Simulation summary

* gaseous GeH2(GeH3), name: (germyl)dihydridogermanium: binary-encounter-Bethe (BEB) theory on G0W0 levels//ωB97X-D3(BJ) (remark: not checked against measurements) Maxwellian electron-impact ionization rate coefficient at T_e = 2 eV 5.1e-16 m³/s, Maxwellian electron-impact ionization rate coefficient at T_e = 3 eV 3.5e-15 m³/s, Maxwellian electron-impact ionization rate coefficient at T_e = 5 eV 1.9e-14 m³/s, Maxwellian electron-impact ionization rate coefficient at T_e = 10 eV 8.7e-14 m³/s
* gaseous ScCl3(OMe2), name: trichloro(dimethyl ether)scandium: binary-encounter-Bethe (BEB) theory on G0W0 levels//ωB97X-D3(BJ) (remark: not checked against measurements) Maxwellian electron-impact ionization rate coefficient at T_e = 2 eV 4.2e-16 m³/s, Maxwellian electron-impact ionization rate coefficient at T_e = 3 eV 4e-15 m³/s, Maxwellian electron-impact ionization rate coefficient at T_e = 5 eV 2.8e-14 m³/s, Maxwellian electron-impact ionization rate coefficient at T_e = 10 eV 1.5e-13 m³/s
* gaseous SeCl(NEtMe), name: chloro(ethylmethylamido)selenium: binary-encounter-Bethe (BEB) theory on G0W0 levels//ωB97X-D3(BJ) (remark: not checked against measurements) Maxwellian electron-impact ionization rate coefficient at T_e = 2 eV 6.4e-16 m³/s, Maxwellian electron-impact ionization rate coefficient at T_e = 3 eV 4.7e-15 m³/s, Maxwellian electron-impact ionization rate coefficient at T_e = 5 eV 2.9e-14 m³/s, Maxwellian electron-impact ionization rate coefficient at T_e = 10 eV 1.4e-13 m³/s
* gaseous MnH2, name: manganese dihydride: binary-encounter-Bethe (BEB) theory on G0W0 levels//ωB97X-D3(BJ) (remark: not checked against measurements) Maxwellian electron-impact ionization rate coefficient at T_e = 2 eV 2.4e-16 m³/s, Maxwellian electron-impact ionization rate coefficient at T_e = 3 eV 1.7e-15 m³/s, Maxwellian electron-impact ionization rate coefficient at T_e = 5 eV 9.7e-15 m³/s, Maxwellian electron-impact ionization rate coefficient at T_e = 10 eV 4.3e-14 m³/s
* gaseous SiH2Cl, name: chlorosilyl radical: binary-encounter-Bethe (BEB) theory on G0W0 levels//ωB97X-D3(BJ) (remark: not checked against measurements) Maxwellian electron-impact ionization rate coefficient at T_e = 2 eV 2.5e-16 m³/s, Maxwellian electron-impact ionization rate coefficient at T_e = 3 eV 1.9e-15 m³/s, Maxwellian electron-impact ionization rate coefficient at T_e = 5 eV 1.2e-14 m³/s, Maxwellian electron-impact ionization rate coefficient at T_e = 10 eV 6e-14 m³/s
* gaseous SiH3CH2SiH2Me, name: 1,3-disilabutane: binary-encounter-Bethe (BEB) theory on G0W0 levels//ωB97X-D3(BJ) (remark: not checked against measurements) Maxwellian electron-impact ionization rate coefficient at T_e = 2 eV 2.7e-16 m³/s, Maxwellian electron-impact ionization rate coefficient at T_e = 3 eV 2.7e-15 m³/s, Maxwellian electron-impact ionization rate coefficient at T_e = 5 eV 2e-14 m³/s, Maxwellian electron-impact ionization rate coefficient at T_e = 10 eV 1.1e-13 m³/s
* gaseous SiMe2(OEt)2, name: diethoxydimethylsilane: binary-encounter-Bethe (BEB) theory on G0W0 levels//ωB97X-D3(BJ) (remark: not checked against measurements) Maxwellian electron-impact ionization rate coefficient at T_e = 2 eV 3.7e-16 m³/s, Maxwellian electron-impact ionization rate coefficient at T_e = 3 eV 3.6e-15 m³/s, Maxwellian electron-impact ionization rate coefficient at T_e = 5 eV 2.7e-14 m³/s, Maxwellian electron-impact ionization rate coefficient at T_e = 10 eV 1.6e-13 m³/s
* gaseous Ta(OEt)2, name: diethoxotantalum: binary-encounter-Bethe (BEB) theory on G0W0 levels//ωB97X-D3(BJ) (remark: not checked against measurements; a ground state's spin is unsure) Maxwellian electron-impact ionization rate coefficient at T_e = 2 eV 2.1e-15 m³/s, Maxwellian electron-impact ionization rate coefficient at T_e = 3 eV 9.8e-15 m³/s, Maxwellian electron-impact ionization rate coefficient at T_e = 5 eV 4.3e-14 m³/s, Maxwellian electron-impact ionization rate coefficient at T_e = 10 eV 1.8e-13 m³/s
* gaseous OsOCl, name: chlorooxoosmium: binary-encounter-Bethe (BEB) theory on G0W0 levels//ωB97X-D3(BJ) (remark: not checked against measurements) Maxwellian electron-impact ionization rate coefficient at T_e = 2 eV 4e-16 m³/s, Maxwellian electron-impact ionization rate coefficient at T_e = 3 eV 2.9e-15 m³/s, Maxwellian electron-impact ionization rate coefficient at T_e = 5 eV 1.7e-14 m³/s, Maxwellian electron-impact ionization rate coefficient at T_e = 10 eV 8e-14 m³/s
* gaseous LaH3, name: lanthanum trihydride: binary-encounter-Bethe (BEB) theory on G0W0 levels//ωB97X-D3(BJ) (remark: not checked against measurements) Maxwellian electron-impact ionization rate coefficient at T_e = 2 eV 8.7e-16 m³/s, Maxwellian electron-impact ionization rate coefficient at T_e = 3 eV 5.2e-15 m³/s, Maxwellian electron-impact ionization rate coefficient at T_e = 5 eV 2.4e-14 m³/s, Maxwellian electron-impact ionization rate coefficient at T_e = 10 eV 9e-14 m³/s
* gaseous B(NH3), name: ammineboron: binary-encounter-Bethe (BEB) theory on G0W0 levels//ωB97X-D3(BJ) (remark: not checked against measurements) Maxwellian electron-impact ionization rate coefficient at T_e = 2 eV 1.6e-15 m³/s, Maxwellian electron-impact ionization rate coefficient at T_e = 3 eV 6.2e-15 m³/s, Maxwellian electron-impact ionization rate coefficient at T_e = 5 eV 2.2e-14 m³/s, Maxwellian electron-impact ionization rate coefficient at T_e = 10 eV 7e-14 m³/s
* gaseous Al(NH2), name: amidoaluminium: binary-encounter-Bethe (BEB) theory on G0W0 levels//ωB97X-D3(BJ) (remark: not checked against measurements) Maxwellian electron-impact ionization rate coefficient at T_e = 2 eV 6e-16 m³/s, Maxwellian electron-impact ionization rate coefficient at T_e = 3 eV 3.5e-15 m³/s, Maxwellian electron-impact ionization rate coefficient at T_e = 5 eV 1.6e-14 m³/s, Maxwellian electron-impact ionization rate coefficient at T_e = 10 eV 6.3e-14 m³/s
* gaseous MoH2F2, name: difluorodihydridomolybdenum: binary-encounter-Bethe (BEB) theory on G0W0 levels//ωB97X-D3(BJ) (remark: not checked against measurements; a ground state's spin is unsure) Maxwellian electron-impact ionization rate coefficient at T_e = 2 eV 1.4e-16 m³/s, Maxwellian electron-impact ionization rate coefficient at T_e = 3 eV 1.3e-15 m³/s, Maxwellian electron-impact ionization rate coefficient at T_e = 5 eV 9e-15 m³/s, Maxwellian electron-impact ionization rate coefficient at T_e = 10 eV 5e-14 m³/s
* gaseous BMe2F, name: fluorodimethylborane: binary-encounter-Bethe (BEB) theory on G0W0 levels//ωB97X-D3(BJ) (remark: not checked against measurements) Maxwellian electron-impact ionization rate coefficient at T_e = 2 eV 7.5e-17 m³/s, Maxwellian electron-impact ionization rate coefficient at T_e = 3 eV 9.1e-16 m³/s, Maxwellian electron-impact ionization rate coefficient at T_e = 5 eV 8e-15 m³/s, Maxwellian electron-impact ionization rate coefficient at T_e = 10 eV 5.1e-14 m³/s
* gaseous MoCpBr, name: bromo(cyclopentadienyl)molybdenum: binary-encounter-Bethe (BEB) theory on G0W0 levels//ωB97X-D3(BJ) (remark: not checked against measurements) Maxwellian electron-impact ionization rate coefficient at T_e = 2 eV 1.8e-15 m³/s, Maxwellian electron-impact ionization rate coefficient at T_e = 3 eV 9.7e-15 m³/s, Maxwellian electron-impact ionization rate coefficient at T_e = 5 eV 4.7e-14 m³/s, Maxwellian electron-impact ionization rate coefficient at T_e = 10 eV 1.9e-13 m³/s
* gaseous ZrFCl2, name: dichlorofluorozirconium: binary-encounter-Bethe (BEB) theory on G0W0 levels//ωB97X-D3(BJ) (remark: not checked against measurements) Maxwellian electron-impact ionization rate coefficient at T_e = 2 eV 3.5e-16 m³/s, Maxwellian electron-impact ionization rate coefficient at T_e = 3 eV 2.7e-15 m³/s, Maxwellian electron-impact ionization rate coefficient at T_e = 5 eV 1.7e-14 m³/s, Maxwellian electron-impact ionization rate coefficient at T_e = 10 eV 8.7e-14 m³/s